First-principles data

According to HSE06, magnesium phosphide (Mg₃P₂) (C2/m, No. 12) (under biaxial strain of -0.8% in the (001) plane) has a distance from Mg to its farthest first-shell neighbor of 3.050 Å and an εzz (z normal to the (001) plane) of 0.430 %. At the r2SCAN+rVV10 level, PbMgSe2 (Pmmn) shows a distance from Mg to its farthest first-shell neighbor of 2.591 Å. At the r²SCAN level, ordered MgTe₀.₂₅Se₀.₂₅S₂.₅ (P1̄, No. 2) (at 2 GPa) shows a distance from Mg to its farthest first-shell neighbor of 3.087 Å and a volume change of -3.908 %. According to HSE06, Mg₄Sn₃S₇ (Imm2, No. 44) (at 0.5 GPa) has a distance from Mg to its farthest first-shell neighbor of 2.770 Å and a volume change of -0.817 %. According to r²SCAN, Mg2Zn3O5 (Imm2) (-3% biaxial strain in the (001) plane) has a distance from Mg to its farthest first-shell neighbor of 1.955 Å and an εzz (z normal to the (001) plane) of 4.311 %. At the HSE06 level, SrMgSi (Pnma) (+2% uniaxial strain along [100]) shows a distance from Mg to its farthest first-shell neighbor of 2.955 Å and a mean lateral strain ε_lat of -0.364 %. According to HSE06+D3, Mg₂CdI₆ (C2/m, No. 12) (at 4 GPa) has a distance from Mg to its farthest first-shell neighbor of 2.852 Å and a volume change of -15.93 %. According to r²SCAN, Ba₃Sr₅Mg (Imm2, No. 44) has a distance from Mg to its farthest first-shell neighbor of 3.948 Å.